DFT results

## O interstitial (O_i) near the interface, o-Hf<sub>0.5</sub>Zr<sub>0.5</sub>O<sub>2</sub>(100) on a-SiO<sub>2</sub>, d = 0.5 Å into a-SiO<sub>2</sub> (interface 2), coordination 1 O + 1 Zr for charge 0 and 1 Hf + 1 Si + 1 Zr for charge -2
r2SCAN results
remark: one site in one model; a metastable level in HSE06; the defect moves or rebonds away from this site; the same calculation in HSE06 missed its lab check
CTL (0/-1) relative to the o-Hf<sub>0.5</sub>Zr<sub>0.5</sub>O<sub>2</sub> VBM: 0.85 eV
CTL (-1/-2) relative to the o-Hf<sub>0.5</sub>Zr<sub>0.5</sub>O<sub>2</sub> VBM: 0.90 eV